Computed values

Al$_{4}$Sb$_{3}$As (P-43m), point defect In$_\text{Al}$, ordered alloy, chemical potentials referenced to the elemental phases / HSE06 (remark: not checked against measurements) / formation energy with Fermi level in mid gap 0.31 eV / most stable charge with Fermi level in mid gap 0.00 e / formation energy with Fermi level at valence band top (charge 0) 0.31 eV
zinc-blende ZnS (F-43m), interstitial Si, with the pure elements as reservoirs / rev-vdW-DF2 with HSE06 band edges (remark: a lower state may be missing; the guest may have taken a host atom's site; not checked against measurements) / formation energy with Fermi level in mid gap 4.28 eV / most stable charge with Fermi level in mid gap 2 e
GeAsSe (Pnna), Bi on Se's site, with the pure elements as reservoirs / HSE06 (remark: not checked against measurements) / formation energy with Fermi level in mid gap 1.66 eV / most stable charge with Fermi level in mid gap 0.00 e / formation energy with Fermi level at valence band top (charge +1) 0.86 eV / formation energy with Fermi level at valence band top (charge 0) 1.66 eV / formation energy with Fermi level at valence band top (charge -1) 3.19 eV
B-Ta$_{2}$O$_{5}$, point defect Co$_\text{i}$, each chemical potential set to the energy per atom of the pure element / HSE06 (remark: a lower state may be missing; a hybrid suits this metal reservoir poorly; not checked against measurements) / formation energy with Fermi level in mid gap -1.90 eV / most stable charge with Fermi level in mid gap 2 e / formation energy with Fermi level at valence band top (charge +4) -8.79 eV / formation energy with Fermi level at valence band top (charge +3) -8.24 eV / formation energy with Fermi level at valence band top (charge +2) -6.65 eV / formation energy with Fermi level at valence band top (charge +1) -2.88 eV
galena (PbS) (Fm-3m), interstitial Mg, with the pure elements as reservoirs / rev-vdW-DF2 with HSE06 band edges (remark: a lower state may be missing; not checked against measurements) / formation energy with Fermi level in mid gap -0.33 eV / most stable charge with Fermi level in mid gap 2 e
rhombohedral YOF, point defect As$_\text{O}$, each chemical potential set to the energy per atom of the pure element / rev-vdW-DF2 with HSE06 band edges (remark: not checked against measurements) / formation energy with Fermi level in mid gap 9.46 eV / most stable charge with Fermi level in mid gap -1 e
ferroelectric LiTaO3 (R3c), Ni on Ta's site, with the pure elements as reservoirs / r2SCAN with HSE06 band edges (remark: not checked against measurements) / formation energy with Fermi level in mid gap 8.68 eV / most stable charge with Fermi level in mid gap -3 e
α-Ga2O3 (R-3c), interstitial Mn, with the pure elements as reservoirs / HSE06 (remark: a lower state may be missing; a hybrid suits this metal reservoir poorly; not checked against measurements) / formation energy with Fermi level in mid gap -0.36 eV / most stable charge with Fermi level in mid gap 3 e / formation energy with Fermi level at valence band top (charge +4) -9.05 eV / formation energy with Fermi level at valence band top (charge +3) -7.32 eV / formation energy with Fermi level at valence band top (charge +2) -4.63 eV / formation energy with Fermi level at valence band top (charge +1) -0.39 eV
rhombohedral BaTiO$_{3}$, point defect Sc$_\text{Ba}$, each chemical potential set to the energy per atom of the pure element / rev-vdW-DF2 with HSE06 band edges (remark: not checked against measurements) / formation energy with Fermi level in mid gap -0.18 eV / most stable charge with Fermi level in mid gap 1 e
InAl$_{7}$N$_{8}$ (Cm), point defect Pt$_\text{i}$, ordered alloy, chemical potentials referenced to the elemental phases / HSE06 (remark: a lower state may be missing; a hybrid suits this metal reservoir poorly; not checked against measurements) / formation energy with Fermi level in mid gap 5.34 eV / most stable charge with Fermi level in mid gap 0.00 e / formation energy with Fermi level at valence band top (charge +4) 1.92 eV / formation energy with Fermi level at valence band top (charge +2) 3.06 eV / formation energy with Fermi level at valence band top (charge +1) 4.01 eV / formation energy with Fermi level at valence band top (charge 0) 5.34 eV
B3 AlSb, point defect Pd$_\text{i}$, each chemical potential set to the energy per atom of the pure element / HSE06 (remark: a lower state may be missing; a hybrid suits this metal reservoir poorly; not checked against measurements) / formation energy with Fermi level in mid gap -0.20 eV / most stable charge with Fermi level in mid gap 0.00 e / formation energy with Fermi level at valence band top (charge 0) -0.20 eV
MgZnO2 (Pmc21), interstitial Co, an ordered alloy, with the pure elements as reservoirs / rev-vdW-DF2 with HSE06 band edges (remark: a lower state may be missing; an unsure finite-size correction; not checked against measurements) / formation energy with Fermi level in mid gap 2.88 eV / most stable charge with Fermi level in mid gap 2 e